We ran revTPSS on orthorhombic TiHf$_{2}$NbSi$_{8}$ in Pmm2 (with the lattice vectors of TiTa$_{2}$NbSi$_{8}$) and found that its D(E) averaged from about 0.4 eV below to about 0.4 eV above E$_{F}$ is 0.321 states/eV per atom.